Calculated properties

- ScNiC2 (scandium nickel carbide) (No. 129): r2SCAN r2SCAN resistivity of a square wire of width 8 nm at room temperature 46.6 uOhm cm
- sulfur tetrafluoride (No. 43): HSE06 computed energy gap 6.40 eV
- Ge3SiS8 (C2): r2SCAN high-frequency dielectric constant ε∞ 4.78
- Ba3CoN3 (barium cobalt nitride) (No. 176): r2SCAN net magnetic moment μ 0.00 μB per atom
- LaTe2S (Cmcm): PBEsol incompressibility 43 GPa
- ZrRhSn (P-62c): r2SCAN enthalpy of formation -0.84 eV/atom
- V2MoSi (vanadium molybdenum silicide) (No. 131), (102) slab: r2SCAN E_vac − EF 4.43 eV
- Cs2InAlTe4 (cesium indium aluminum telluride) (No. 15), temperature: 300: Boltzmann equation in PET-MAD, on a structure that the potential relaxed and DFT didn't MLIP-BTE ⟨κ_lat⟩ at room temperature 0.28 W/(m·K), lattice thermal conductivity along the most conductive direction at room temperature from the Boltzmann transport equation with a machine-learned potential 0.33 W/(m·K), lowest principal lattice thermal conductivity (LTC) at room temperature from a phonon BTE calculation with a machine learning potential (MLP) 0.21 W/(m·K), lattice thermal conductivity anisotropy ratio κ_max/κ_min at room temperature (BTE, machine-learned potential) 1.59, direction-averaged LTC in the isotopically pure limit at room temperature (MLP-based phonon BTE) 0.28 W/(m·K), mean ratio of phonon linewidth to phonon frequency at room temperature from the Boltzmann equation with MLIP force constants 4.59 %
- LiGe (lithium germanide) (No. 141), (116) slab: r2SCAN surface formation energy 0.23 J m⁻²
- Nb2S (niobium sulfide) (No. 123): rev-vdW-DF2 computed energy gap 0.00 eV
- Tl2Pd5Se6 (thallium palladium selenide) (No. 136): r2SCAN calculated density 7.26 g cm⁻³, energy relative to competing phases 48 meV atom⁻¹, cohesive energy Ec 3.45 eV/atom, electronic density of states at the Fermi level N(EF) 0.05 per eV per atom
- RaSrCu4O8 (radium strontium copper oxide) (No. 65): HSE06 computed Eg (direct) 3.02 eV, calculated density 5.40 g cm⁻³, energy relative to competing phases 10 meV atom⁻¹
- zinc sulfide (No. 205): HSE06, of the electrons alone, at long wavelengths birefringence 0.000, index of refraction (n) 2.479 [experimental value: ZnS (phase not stated): refractive index 2.37 (single value); ZnS (wurtzite, P63mc): size of the birefringence 0.004 (single crystal, at 1400 nm)]
- Be2SnGeP4 (I-42m): r2SCAN enthalpy of formation -0.31 eV/atom
- WO5Se (No. 11): a learned potential, harmonic, on a structure that the potential relaxed and DFT didn't frequency of the softest zone-centre optic mode with a machine-learning interatomic potential (negative when imaginary) 51 cm^-1, highest zone-centre mode wavenumber from an ML force field neglecting LO/TO splitting 1023 cm^-1, lowest cell-doubling zone-boundary phonon frequency (MLIP, imaginary modes shown as negative) -61 cm^-1, MLIP minimum phonon frequency ω_min (negative if imaginary, otherwise 0) -61 cm^-1, MLIP maximum phonon frequency 1042 cm^-1
- Mg2VCO2 (I4/mmm): r2SCAN bandwidth of hyperbolic dispersion 0.46 eV, C* 2, L* 57, color coordinate a* 0.00, yellowness (b*) 2, smallest principal plasma frequency ħω_p 0.01 eV